chalcopyrite MgSnAs2
functional: PET-OMat-S+D3(BJ) (machine-learned potential)
volume: 27.5 Å³ per atom